Calculated properties

Fe8Ir in I4/mmm, no. 139, (110) slab, 12.1 Å slab / PBEsol+DMFT / max. long-lived d moment (PM state): 2.646 Bohr magnetons / largest instantaneous d-electron local moment: 2.831 Bohr magnetons